(01-15) rhombohedral Er3Ni7Be2 surface in R-3m, no spin | r²SCAN | WF: 3.5 eV
CdAs2 in I4122, (211) surface | r²SCAN+rVV10 | surface formation energy: 0.7 J m-2
(20-1) monoclinic ScZrCoSi2 surface in C2/m | r²SCAN | surface formation energy: 1.6 J m-2
gamma-Ca3(PO4)2 | r²SCAN | mass per unit volume: 3.48 g/cm³ | energy above the convex hull of competing phases: 15 meV atom⁻¹ | cohesive energy E_c: 5.87 eV atom⁻¹ [lab value: density = 3.447 g/cm³ (γ (tuite), polycrystal, natural mineral, X-ray density for ideal composition, synchrotron X-ray diffraction); Ca3(PO4)2 (phase not stated): cohesive energy = 5.8024 eV per atom (298.15 K, enthalpy of atomisation at 298 K)]
NiRh2 in I4/mmm | r²SCAN | mean atomic volume: 13 Å³ per atom
AlGeTe3 in R-3 | HSE | theoretical bandgap: 1.8 eV
tetragonal CoCdIn2 in P42/mnm | r²SCAN+rVV10 (remark: the magnetic order is undecided) | magnetization M: 0.0 Bohr magnetons per atom
(001) monoclinic PtTe5 surface in P2/m | r²SCAN | surface formation energy: 0.1 J m-2
monoclinic Na15Ba12MoAs16 in Cm | r²SCAN+rVV10 | mean atomic volume: 28 Å³ per atom
tetragonal BaMn2P2 in I4/mmm | r²SCAN | shear modulus G: 36 GPa | Young's modulus: 89 GPa
monoclinic Ag2InGaTe2Se2 in C2 | r²SCAN+rVV10 | mass per unit volume: 5.85 g/cm³ | energy above the convex hull of competing phases: 23 meV atom⁻¹ | cohesive energy E_c: 3.18 eV atom⁻¹
orthorhombic CaNb2O4 in Pbcm | r²SCAN (remark: with a line 84% as strong at 446 cm⁻¹) | frequency of the most intense infrared-active mode: 636 cm-1